Simulation summary

| formula | case | functional | d(S-Si) of the new bond, product [Å] | d(H-Si) of the new bond, product [Å] |
|---|---|---|---|---|
| clean Si(001)-2×1 | reaction H2S(g) → SH* + H* (dissociative adsorption) at neighbouring atoms of two dimers in one row (bare Si and bare Si), 2.36 nm² cell | r2SCAN+rVV10 | 2.15 | 1.49 |